First-principles data

Calculations on Bi<sub>2</sub>Al<sub>4</sub>O<sub>9</sub> (space group Pbam, no. 55) (temperature: 300, bands: hse06, carriers: holes, doping: 19) with perturbation theory (r2SCAN) yield an electronic contribution to the dielectric constant as entered in AMSET of 4.0.